Simulation summary

ZnH2P2O7 in C2/c | r²SCAN | mean Bader charge (Zn): 1.51 e | mean Bader charge (H): 0.67 e | mean Bader charge (P): 3.88 e | mean Bader charge (O): -1.52 e
GdScO3 in Pnma | r²SCAN | mean Bader charge (Gd): 2.14 e | mean Bader charge (Sc): 2.08 e | mean Bader charge (O): -1.40 e
YAgUS4 in Imma | r²SCAN+rVV10 | mean Bader charge (Ag): 0.51 e | mean Bader charge (Y): 2.01 e | mean Bader charge (U): 2.12 e | mean Bader charge (S): -1.16 e
V14WFe in Cmmm | r²SCAN | mean Bader charge (V): 0.17 e | mean Bader charge (W): -1.28 e | mean Bader charge (Fe): -1.03 e
sodium dichromate(VI) (Na2Cr2O7) in P-1 | r²SCAN | mean Bader charge (Na): 0.91 e | mean Bader charge (Cr): 2.19 e | mean Bader charge (O): -0.89 e
Cm5O4(SeO3)2Cl3 in C2/m | r²SCAN | mean Bader charge (Cm): 2.15 e | mean Bader charge (Se): 2.12 e | mean Bader charge (Cl): -0.76 e | mean Bader charge (O): -1.27 e
CsCuHg2Cl8 in P-1 | r²SCAN+rVV10 | mean Bader charge (Cs): 0.89 e | mean Bader charge (Cu): 1.03 e | mean Bader charge (Hg): 0.90 e | mean Bader charge (Cl): -0.46 e
HfZr2NiIr2Ga3 in Amm2 | r²SCAN | mean Bader charge (Hf): 1.73 e | mean Bader charge (Zr): 1.68 e | mean Bader charge (Ni): -0.89 e | mean Bader charge (Ir): -1.93 e | mean Bader charge (Ga): -0.11 e
Mg2Cu5Zn5 in Pmmm | r²SCAN | mean Bader charge (Mg): 1.58 e | mean Bader charge (Cu): -0.51 e | mean Bader charge (Zn): -0.13 e
RbIrTe2 in R-3m | r²SCAN+rVV10 | mean Bader charge (Rb): 0.74 e | mean Bader charge (Ir): -0.30 e | mean Bader charge (Te): -0.22 e
MnRhZn in Cm | r²SCAN | mean Bader charge (Mn): 0.69 e | mean Bader charge (Rh): -0.83 e | mean Bader charge (Zn): 0.14 e
C6H3ClN2O4 in P2_12_12_1 | r²SCAN+rVV10 | mean Bader charge (C): 0.14 e | mean Bader charge (H): 0.14 e | mean Bader charge (O): -0.47 e | mean Bader charge (N): 0.39 e | mean Bader charge (Cl): -0.18 e